First-principles data

Q: What does DFT-r2SCAN give for Pb4LuSb3O13 in R3m?
A: The valence-band separation E_v1 − E_v2 is 0.03 eV.

Task: estimate the r2SCAN+rVV10 result for CeAs2O6F2 in P-3m1.
Answer: valence-band separation E_v1 − E_v2 0.31 eV

Task: estimate the r2SCAN+rVV10 result for RaPbBr4 in P4/mmm.
Answer: valence-band separation E_v1 − E_v2 0.00 eV

Task: estimate the DFT-r2SCAN result for Cs3Rb2ReO6 in C2/m.
Answer: valence-band separation E_v1 − E_v2 0.01 eV

Q: What does DFT-r2SCAN give for SrMgF4 in Cmc21?
A: The valence-band separation E_v1 − E_v2 is 0.00 eV.

Task: estimate the DFT-r2SCAN result for ordered Rb0.5Li0.5BH4 in Cmc2_1.
Answer: valence-band separation E_v1 − E_v2 0.00 eV

Q: What does DFT-r2SCAN give for Na2LiAlAs2 in Cmce?
A: The valence-band separation E_v1 − E_v2 is 0.00 eV.

Q: What does r2SCAN+rVV10 give for RbK2TaSe4 in I-42m?
A: The valence-band separation E_v1 − E_v2 is 0.04 eV.

Task: estimate the DFT-r2SCAN result for ordered LiHf0.5Zr0.5RhGe in P-4m2.
Answer: valence-band separation E_v1 − E_v2 0.00 eV

Task: estimate the r2SCAN+rVV10 result for Cs3TlZn2Br8 in P-3m1.
Answer: valence-band separation E_v1 − E_v2 0.46 eV

Q: What does r2SCAN+rVV10 give for ordered Mg0.4Cd0.6Te0.2S0.8 in I-4m2?
A: The valence-band separation E_v1 − E_v2 is 0.73 eV.

Q: What does DFT-r2SCAN give for Ag2CrO4 in Pnma?
A: The valence-band separation E_v1 − E_v2 is 0.00 eV.

Q: What does DFT-r2SCAN give for PbCdZnO4 in Imma?
A: The valence-band separation E_v1 − E_v2 is 0.16 eV.

Q: What does r2SCAN+rVV10 give for C2H14N2O16P4Sc2 in P2/c?
A: The valence-band separation E_v1 − E_v2 is 0.00 eV.

Q: What does DFT-r2SCAN give for K2NaPaO4 in P2/m?
A: The valence-band separation E_v1 − E_v2 is 0.52 eV.

Q: What does DFT-r2SCAN give for ordered Mg0.25Cd0.75SeO3 in P-1?
A: The valence-band separation E_v1 − E_v2 is 0.00 eV.

Task: estimate the DFT-r2SCAN result for K2TaSbO6 in Fm-3m.
Answer: valence-band separation E_v1 − E_v2 0.00 eV

Q: What does DFT-r2SCAN give for NbO(PO4) in Cc?
A: The valence-band separation E_v1 − E_v2 is 0.18 eV.

Q: What does r2SCAN+rVV10 give for Cs3YSb2 in Ibam?
A: The valence-band separation E_v1 − E_v2 is 0.22 eV.

Q: What does r2SCAN+rVV10 give for Fr2Cd2Te2S in C2/m?
A: The valence-band separation E_v1 − E_v2 is 0.10 eV.

Q: What does DFT-r2SCAN give for Ag2HPO4 in P3_112?
A: The valence-band separation E_v1 − E_v2 is 0.03 eV.

Task: estimate the DFT-r2SCAN result for Na3H2F in P-3m1.
Answer: valence-band separation E_v1 − E_v2 0.00 eV

Q: What does r2SCAN+rVV10 give for Tl2AgICl6 in C2/m?
A: The valence-band separation E_v1 − E_v2 is 0.66 eV.

Q: What does r2SCAN+rVV10 give for InP in P4_2/mnm?
A: The valence-band separation E_v1 − E_v2 is 0.00 eV.